Simulation summary

## oxygen interstitial near the interface between monoclinic HfO2(001) and amorphous SiO2, 6.3 Å into the monoclinic HfO2 from interface 1, bonded to 3 Hf + 1 O at charge +2, bonded to 3 Hf at charge -2
HISS results
remark: one site in one model; the same calculation in HSE06 missed its lab check
E_t − E_V (+2/0, m-HfO2): 1.99 eV